[DFT (r2SCAN)] surface Lu vacancy on L1_2-Al3Lu(100) with Al/Lu termination, non-reconstructed surface, lowest-γ termination (remark: not checked against measurements; uses lower magnetic states in which it wasn't relaxed): TS imaginary frequency (magnitude) = 2.9 THz
[DFT (r2SCAN)] the Si vacancy on Pd/Si-terminated Fe2P-type Pd2Si(10-10), ideal cut, lowest-energy termination (remark: not checked against measurements; the crystal distorts easily, so it may depend on the cell): abs(ν‡), imaginary mode at the transition state, along [001] = 0.5 THz
[DFT (r2SCAN)] Si adatom on Si-terminated fluorite CoSi2(111), non-reconstructed surface, lowest-γ termination (remark: not checked against measurements; its lowest form is Si on Co's site plus Co adatom; this ideal face wouldn't be stable in equilibrium): TS imaginary frequency (magnitude) = 2.4 THz
[DFT (r2SCAN)] Hf vacancy on Al-terminated D022 Al3Hf(112), topmost atoms moved to the most favorable positions found, as-cut periodicity retained (remark: not checked against measurements; may not be converged with the cell's size): abs(ν‡), imaginary mode at the transition state, along [11-1] = 1.5 THz